Simulation summary

At the ωB97M-V/SMD//B3LYP-D4 level, Si-H bond oxidation by H<sub>2</sub>O<sub>2</sub> in aqueous solution (Si cluster model Si(SiH<sub>3</sub>)<sub>3</sub>-H) (multistep oxidation, 1 extra explicit water, 1 M etchant) (remark: this method missed its lab check) shows a contribution of the gas-phase electronic energy to Δ‡G at T = 25 °C of 136.9 kJ/mol, an implicit-solvent correction to the activation free energy at 25 °C of -25.4 kJ/mol, a zero-point correction to the Gibbs free energy barrier at 25 °C of -1.9 kJ/mol, a thermal enthalpy contribution to ΔG‡ at 25 °C of -0.1 kJ/mol and an activation entropy term −TΔS‡ at 25 °C of 48.2 kJ/mol.

At the ωB97M-V/SMD//B3LYP-D4 level, the aqueous cleavage of the Hf-O bond of Hf(OH)3-OHf(OH)3 (a cluster model of HfO2) by HF (6 further explicit waters, etchant at 1 mol/L, a path on which the metal first binds the new group) (remark: this method missed its lab check; the metal has fewer neighbors than in many solids, so may react far more easily than its film; the metal may hold too few waters; ωB97M-V's barriers on metals are below measured ones; forms with a further bridge, which can be much lower, were left out) shows a contribution of the gas-phase electronic energy to Δ‡G at T = 25 °C of 61.8 kJ/mol, an implicit-solvent correction to the activation free energy at 25 °C of -3.4 kJ/mol, a zero-point correction to the Gibbs free energy barrier at 25 °C of -4.5 kJ/mol, a thermal enthalpy contribution to ΔG‡ at 25 °C of 0.1 kJ/mol and an activation entropy term −TΔS‡ at 25 °C of -1.1 kJ/mol.

At the ωB97M-V/SMD//B3LYP-D4 level, the aqueous cleavage of the Si-Si bond of SiH(OH)2-SiH3 (a cluster model of silicon) by HF with H3O⁺ (3 further explicit waters, etchant at 1 mol/L, its parts already together, associative path) (remark: this method missed its lab check) shows a contribution of the gas-phase electronic energy to Δ‡G at T = 25 °C of 119.8 kJ/mol, an implicit-solvent correction to the activation free energy at 25 °C of -95.3 kJ/mol, a zero-point correction to the Gibbs free energy barrier at 25 °C of 20.2 kJ/mol, a thermal enthalpy contribution to ΔG‡ at 25 °C of -0.7 kJ/mol and an activation entropy term −TΔS‡ at 25 °C of 53.4 kJ/mol.

According to ωB97M-V/SMD//B3LYP-D4, the breaking of the Al-P bond in a cluster model of AlP, Al(OH)<sub>2</sub>(H<sub>2</sub>O)-PH<sub>2</sub>, on reaction with OH⁻ in the aqueous phase (hydrolysis in 1 M etchant with 3 extra explicit solvent waters) (remark: this method missed its lab check; the metal has fewer neighbors than in many solids, so may react far more easily than its film; the metal may hold too few waters; ωB97M-V's barriers on metals are below measured ones) has a contribution of the gas-phase electronic energy to Δ‡G at T = 25 °C of 76.0 kJ/mol, an implicit-solvent correction to the activation free energy at 25 °C of -37.1 kJ/mol, a zero-point correction to the Gibbs free energy barrier at 25 °C of -7.0 kJ/mol, a thermal enthalpy contribution to ΔG‡ at 25 °C of -0.4 kJ/mol and an activation entropy term −TΔS‡ at 25 °C of -0.9 kJ/mol.

According to ωB97M-V/SMD//B3LYP-D4, anionic OH⁻ cleavage of the Si–O bond in Si(CH<sub>3</sub>)<sub>2</sub>–O of the cyclic organosilicate low-k model Si(CH<sub>3</sub>)<sub>2</sub>O(SiH<sub>2</sub>O)<sub>3</sub>, aqueous (3 extra explicit H2O, [etchant] = 1 M, associative pathway) (remark: this method missed its lab check) has a contribution of the gas-phase electronic energy to Δ‡G at T = 25 °C of -70.3 kJ/mol, an implicit-solvent correction to the activation free energy at 25 °C of 67.0 kJ/mol, a zero-point correction to the Gibbs free energy barrier at 25 °C of 11.2 kJ/mol, a thermal enthalpy contribution to ΔG‡ at 25 °C of -3.1 kJ/mol and an activation entropy term −TΔS‡ at 25 °C of 62.3 kJ/mol.

According to ωB97M-V/SMD//B3LYP-D4, the aqueous oxidation of the Si-H bond of SiH(CH3)2-H (a cluster model of hydrogen-rich SiC or SiCO) by H2O2 (3 additional explicit water molecules, 1 M etchant, single-step oxidation) (remark: this method missed its lab check) has a contribution of the gas-phase electronic energy to Δ‡G at T = 25 °C of 78.5 kJ/mol, an implicit-solvent correction to the activation free energy at 25 °C of 25.2 kJ/mol, a zero-point correction to the Gibbs free energy barrier at 25 °C of -2.1 kJ/mol, a thermal enthalpy contribution to ΔG‡ at 25 °C of 0.7 kJ/mol and an activation entropy term −TΔS‡ at 25 °C of 45.6 kJ/mol.

At the ωB97M-V/SMD//B3LYP-D4 level, the aqueous cleavage of the Si-Ge bond of SiH2-Ge on an edge of a ten-atom cage cut from silicon and capped with H, as on a (100) face, with Si elsewhere (a cluster model of SiGe) by OH⁻ (3 more waters included explicitly, 1 mol dm⁻³ etchant, proceeds directly with no adduct) (remark: this method missed its lab check; ωB97M-V's barriers for Ge and SiGe are far above those from measured etch rates) shows a contribution of the gas-phase electronic energy to Δ‡G at T = 25 °C of -82.4 kJ/mol, an implicit-solvent correction to the activation free energy at 25 °C of 76.9 kJ/mol, a zero-point correction to the Gibbs free energy barrier at 25 °C of 1.9 kJ/mol, a thermal enthalpy contribution to ΔG‡ at 25 °C of -0.3 kJ/mol and an activation entropy term −TΔS‡ at 25 °C of 56.2 kJ/mol.

At the ωB97M-V/SMD//B3LYP-D4 level, the aqueous cleavage of the Si-N bond of SiF3-NHSiH3 (a cluster model of silicon nitride) by acid hydrolysis with H3O⁺ (1 further explicit water, etchant at 1 mol/L, associative path) (remark: this method missed its lab check; with so few waters the barrier may be far off; ωB97M-V's Si-N barriers are far below those from measured etch rates) shows a contribution of the gas-phase electronic energy to Δ‡G at T = 25 °C of -92.0 kJ/mol, an implicit-solvent correction to the activation free energy at 25 °C of 100.3 kJ/mol, a zero-point correction to the Gibbs free energy barrier at 25 °C of 8.1 kJ/mol, a thermal enthalpy contribution to ΔG‡ at 25 °C of 3.9 kJ/mol and an activation entropy term −TΔS‡ at 25 °C of 34.4 kJ/mol.

According to ωB97M-V/SMD//B3LYP-D4, the rupture of the Si–N linkage upon HF<sub>2</sub>⁻ attack on SiF<sub>3</sub>–N(SiH<sub>3</sub>)<sub>2</sub> (a molecular model of silicon nitride) in aqueous media (6 extra explicit H2O, [etchant] = 1 M, associative pathway) (remark: this method missed its lab check; rough, as its top isn't a saddle; ωB97M-V's Si-N barriers are far below those from measured etch rates) has a contribution of the gas-phase electronic energy to Δ‡G at T = 25 °C of -9.3 kJ/mol, an implicit-solvent correction to the activation free energy at 25 °C of -4.0 kJ/mol, a zero-point correction to the Gibbs free energy barrier at 25 °C of -0.3 kJ/mol, a thermal enthalpy contribution to ΔG‡ at 25 °C of 3.7 kJ/mol and an activation entropy term −TΔS‡ at 25 °C of 48.1 kJ/mol.

According to ωB97M-V/SMD//B3LYP-D4, the aqueous cleavage of the Sn-N bond of Sn(OH)3-NHSn(OH)3 (a cluster model of the oxidised surface of a nitride of Sn) by H2O2 (keeping its O-O bond) (3 further explicit waters, etchant at 1 mol/L, a path on which the metal first binds the new group) (remark: this method missed its lab check; the metal has fewer neighbors than in many solids, so may react far more easily than its film; the metal may hold too few waters; ωB97M-V's barriers on metals are below measured ones; forms with a further bridge, which can be much lower, were left out) has a contribution of the gas-phase electronic energy to Δ‡G at T = 25 °C of 136.1 kJ/mol, an implicit-solvent correction to the activation free energy at 25 °C of -62.5 kJ/mol, a zero-point correction to the Gibbs free energy barrier at 25 °C of -9.9 kJ/mol, a thermal enthalpy contribution to ΔG‡ at 25 °C of 2.3 kJ/mol and an activation entropy term −TΔS‡ at 25 °C of -6.9 kJ/mol.

According to ωB97M-V/SMD//B3LYP-D4, the aqueous cleavage of the Si-O bond of Si(C<sub>6</sub>H<sub>5</sub>)(OH)<sub>2</sub>-OSiH<sub>3</sub> (a cluster model of a low-k film or a silane's monolayer) by H<sub>3</sub>PO<sub>4</sub> (3 extra explicit H2O, [etchant] = 1 M, associative pathway) (remark: this method missed its lab check) has a contribution of the gas-phase electronic energy to Δ‡G at T = 25 °C of -64.8 kJ/mol, an implicit-solvent correction to the activation free energy at 25 °C of 65.2 kJ/mol, a zero-point correction to the Gibbs free energy barrier at 25 °C of 4.5 kJ/mol, a thermal enthalpy contribution to ΔG‡ at 25 °C of -3.8 kJ/mol and an activation entropy term −TΔS‡ at 25 °C of 64.9 kJ/mol.

At the ωB97M-V/SMD//B3LYP-D4 level, the aqueous oxidation of the Si-C bond of SiF3-CH2SiH3 (a cluster model of SiC or SiCO) by H2O2 with F⁻ (3 further explicit waters, etchant at 1 mol/L, its parts already together, multistep oxidation) (remark: this method missed its lab check; probably too high, as this functional overestimates saddles with a long O-O bond) shows a contribution of the gas-phase electronic energy to Δ‡G at T = 25 °C of 106.4 kJ/mol, an implicit-solvent correction to the activation free energy at 25 °C of -2.6 kJ/mol, a zero-point correction to the Gibbs free energy barrier at 25 °C of -1.6 kJ/mol, a thermal enthalpy contribution to ΔG‡ at 25 °C of -6.8 kJ/mol and an activation entropy term −TΔS‡ at 25 °C of 19.0 kJ/mol.

According to ωB97M-V/SMD//B3LYP-D4, the hydrolysis of the Si–F bond of Si(OH)<sub>3</sub>-F in water (with 1 more explicit water, in pure H2O, adduct-forming associative path) (remark: this method missed its lab check) has a contribution of the gas-phase electronic energy to Δ‡G at T = 25 °C of 48.3 kJ/mol, an implicit-solvent correction to the activation free energy at 25 °C of -8.1 kJ/mol, a zero-point correction to the Gibbs free energy barrier at 25 °C of 12.8 kJ/mol, a thermal enthalpy contribution to ΔG‡ at 25 °C of -7.1 kJ/mol and an activation entropy term −TΔS‡ at 25 °C of 49.6 kJ/mol.

According to ωB97M-V/SMD//B3LYP-D4, the aqueous cleavage of the Sc-O bond of Sc(OH)2(H2O)-OSc(OH)2(H2O) (a cluster model of Sc2O3) by F⁻ (3 further explicit waters, etchant at 1 mol/L, a path on which the metal first binds the new group) (remark: this method missed its lab check; the metal has fewer neighbors than in many solids, so may react far more easily than its film; the metal may hold too few waters; ωB97M-V's barriers on metals are below measured ones; forms with a further bridge, which can be much lower, were left out) has a contribution of the gas-phase electronic energy to Δ‡G at T = 25 °C of 49.5 kJ/mol, an implicit-solvent correction to the activation free energy at 25 °C of 1.4 kJ/mol, a zero-point correction to the Gibbs free energy barrier at 25 °C of -16.3 kJ/mol, a thermal enthalpy contribution to ΔG‡ at 25 °C of 2.1 kJ/mol and an activation entropy term −TΔS‡ at 25 °C of -5.4 kJ/mol.

According to ωB97M-V/SMD//B3LYP-D4, H<sub>2</sub>F<sub>3</sub>⁻-mediated cleavage of the Si-O bond of Si(OH)<sub>2</sub>F-OH in water (3 extra explicit H2O, [etchant] = 1 M, associative pathway) (remark: this method missed its lab check) has a contribution of the gas-phase electronic energy to Δ‡G at T = 25 °C of -114.4 kJ/mol, an implicit-solvent correction to the activation free energy at 25 °C of 71.6 kJ/mol, a zero-point correction to the Gibbs free energy barrier at 25 °C of 15.1 kJ/mol, a thermal enthalpy contribution to ΔG‡ at 25 °C of -2.9 kJ/mol and an activation entropy term −TΔS‡ at 25 °C of 59.4 kJ/mol.

At the ωB97M-V/SMD//B3LYP-D4 level, the aqueous cleavage of the Hf-N bond of Hf(NH2)3-NHHf(NH2)3 (a cluster model of a nitrogen-rich nitride of Hf) by H2O2 (keeping its O-O bond) (1 M etchant, 3 more waters treated explicitly, bond from the metal to the incoming group forms first) (remark: this method missed its lab check; rough, as its top isn't a saddle; the metal has fewer neighbors than in many solids, so may react far more easily than its film; the metal may hold too few waters; ωB97M-V's barriers on metals are below measured ones; forms with a further bridge, which can be much lower, were left out) shows a contribution of the gas-phase electronic energy to Δ‡G at T = 25 °C of 83.2 kJ/mol, an implicit-solvent correction to the activation free energy at 25 °C of -29.7 kJ/mol, a zero-point correction to the Gibbs free energy barrier at 25 °C of 1.0 kJ/mol, a thermal enthalpy contribution to ΔG‡ at 25 °C of -0.3 kJ/mol and an activation entropy term −TΔS‡ at 25 °C of -1.7 kJ/mol.

At the ωB97M-V/SMD//B3LYP-D4 level, aqueous Ge-Sn oxidation by CH3CO3H (GeSn cluster model: Ge(OH)<sub>3</sub>-SnH<sub>3</sub>) (stepwise oxidation mechanism, 3 additional explicit waters, etchant concentration 1 mol/L) (remark: this method missed its lab check) shows a contribution of the gas-phase electronic energy to Δ‡G at T = 25 °C of -9.6 kJ/mol, a zero-point correction to the Gibbs free energy barrier at 25 °C of 4.7 kJ/mol, a thermal enthalpy contribution to ΔG‡ at 25 °C of -2.3 kJ/mol and an activation entropy term −TΔS‡ at 25 °C of 61.2 kJ/mol.

According to ωB97M-V/SMD//B3LYP-D4, the aqueous-phase reaction of F⁻ with Si(OH)<sub>3</sub>-SiH(SiH<sub>3</sub>)<sub>2</sub> (Si cluster model) that breaks the Si-Si bond (3 extra explicit H2O, [etchant] = 1 M, associative pathway) (remark: this method missed its lab check) has a contribution of the gas-phase electronic energy to Δ‡G at T = 25 °C of -130.7 kJ/mol, an implicit-solvent correction to the activation free energy at 25 °C of 86.6 kJ/mol, a zero-point correction to the Gibbs free energy barrier at 25 °C of 18.4 kJ/mol, a thermal enthalpy contribution to ΔG‡ at 25 °C of -6.0 kJ/mol and an activation entropy term −TΔS‡ at 25 °C of 69.0 kJ/mol.

At the ωB97M-V/SMD//B3LYP-D4 level, the aqueous cleavage of the Si-N bond of Si(OH)3-NH2 (a cluster model of silicon nitride) by HF (2 further explicit waters, etchant at 1 mol/L, associative path) (remark: this method missed its lab check; ωB97M-V's Si-N barriers are far below those from measured etch rates) shows a contribution of the gas-phase electronic energy to Δ‡G at T = 25 °C of 95.1 kJ/mol, an implicit-solvent correction to the activation free energy at 25 °C of -67.3 kJ/mol, a zero-point correction to the Gibbs free energy barrier at 25 °C of -6.0 kJ/mol, a thermal enthalpy contribution to ΔG‡ at 25 °C of 0.3 kJ/mol and an activation entropy term −TΔS‡ at 25 °C of -0.2 kJ/mol.

According to ωB97M-V/SMD//B3LYP-D4, the aqueous Al(OH)F(H<sub>2</sub>O)-NHAl(OH)<sub>2</sub>(H<sub>2</sub>O) + H<sub>3</sub>PO<sub>4</sub> reaction (Al–N cleavage, AlN cluster model) (1 M etchant, 3 more waters treated explicitly, bond from the metal to the incoming group forms first) (remark: this method missed its lab check; rough, as its top isn't a saddle; the metal has fewer neighbors than in many solids, so may react far more easily than its film; the metal may hold too few waters; ωB97M-V's barriers on metals are below measured ones; forms with a further bridge, which can be much lower, were left out) has a contribution of the gas-phase electronic energy to Δ‡G at T = 25 °C of 77.6 kJ/mol, an implicit-solvent correction to the activation free energy at 25 °C of 12.8 kJ/mol, a zero-point correction to the Gibbs free energy barrier at 25 °C of -18.1 kJ/mol, a thermal enthalpy contribution to ΔG‡ at 25 °C of 2.4 kJ/mol and an activation entropy term −TΔS‡ at 25 °C of -6.5 kJ/mol.

According to ωB97M-V/SMD//B3LYP-D4, aqueous Si-Ge scission with the HF/H<sub>3</sub>O⁺ pair as the etchant (Si(GeH<sub>3</sub>)<sub>3</sub>-GeH<sub>3</sub> cluster for SiGe) (direct mechanism with no adduct intermediate, 3 additional explicit waters, preformed etchant complex at 1 mol/L) (remark: this method missed its lab check; ωB97M-V's barriers for Ge and SiGe are far above those from measured etch rates) has a contribution of the gas-phase electronic energy to Δ‡G at T = 25 °C of 183.1 kJ/mol, an implicit-solvent correction to the activation free energy at 25 °C of -100.4 kJ/mol, a zero-point correction to the Gibbs free energy barrier at 25 °C of 7.0 kJ/mol, a thermal enthalpy contribution to ΔG‡ at 25 °C of 1.2 kJ/mol and an activation entropy term −TΔS‡ at 25 °C of 52.5 kJ/mol.

At the ωB97M-V/SMD//B3LYP-D4 level, the aqueous cleavage of the Si-Si bond of SiF2-Si on an edge of a ten-atom cage cut from silicon and capped with H, as on a (100) face (a cluster model of silicon) by acid hydrolysis with H3O⁺ (3 extra explicit H2O, [etchant] = 1 M, associative pathway) (remark: this method missed its lab check; rough, as its top isn't a saddle; probably too high, as the hydronium must stay beside the bond) shows a contribution of the gas-phase electronic energy to Δ‡G at T = 25 °C of 257.3 kJ/mol, an implicit-solvent correction to the activation free energy at 25 °C of -198.4 kJ/mol, a zero-point correction to the Gibbs free energy barrier at 25 °C of 12.3 kJ/mol, a thermal enthalpy contribution to ΔG‡ at 25 °C of -5.5 kJ/mol and an activation entropy term −TΔS‡ at 25 °C of 65.9 kJ/mol.

According to ωB97M-V/SMD//B3LYP-D4, neutral Ti–O bond hydrolysis in Ti(OH)F<sub>2</sub>–OTi(OH)<sub>3</sub> (TiO<sub>2</sub> cluster model) in water (model with 3 extra explicit waters, bond hydrolysis in pure water) (remark: this method missed its lab check; the metal has fewer neighbors than in many solids, so may react far more easily than its film; the metal may hold too few waters; ωB97M-V's barriers on metals are below measured ones; forms with a further bridge, which can be much lower, were left out) has a contribution of the gas-phase electronic energy to Δ‡G at T = 25 °C of 58.0 kJ/mol, an implicit-solvent correction to the activation free energy at 25 °C of -18.8 kJ/mol, a zero-point correction to the Gibbs free energy barrier at 25 °C of -0.3 kJ/mol, a thermal enthalpy contribution to ΔG‡ at 25 °C of -3.6 kJ/mol and an activation entropy term −TΔS‡ at 25 °C of 5.7 kJ/mol.

At the ωB97M-V/SMD//B3LYP-D4 level, the aqueous cleavage of the Si-H bond of Si(OH)-H on an edge of a ten-atom cage cut from silicon and capped with H, as on a (100) face (a cluster model of silicon) by OH⁻ with N(CH3)4⁺ (reactants plus 3 explicit H2O, preformed etchant complex conc. 1 M, associative mechanism) (remark: this method missed its lab check) shows a contribution of the gas-phase electronic energy to Δ‡G at T = 25 °C of 12.5 kJ/mol, an implicit-solvent correction to the activation free energy at 25 °C of 54.0 kJ/mol, a zero-point correction to the Gibbs free energy barrier at 25 °C of -15.5 kJ/mol, a thermal enthalpy contribution to ΔG‡ at 25 °C of 1.2 kJ/mol and an activation entropy term −TΔS‡ at 25 °C of -3.9 kJ/mol.